HSE06 predicts that neutral Oᵢ in Na₂ZnGeO₄ [Pc, no. 7] (supercell size: 32 atoms) has a calculated largest gap near EF of 4.114 eV and a calculated occupied-unoccupied gap of 4.114 eV.